Compound; Symmetry; System; Functional; Remark; Energy of the overall reaction per atom removed [eV]
bulk LaCl3; P63/m; etch reaction LaCl3(s) + 2 H2(g) → LaH2Cl(g) + 2 HCl(g); ωB97M-V//r2SCAN+rVV10; only r2SCAN+rVV10 has a lab check's verdict; 8.59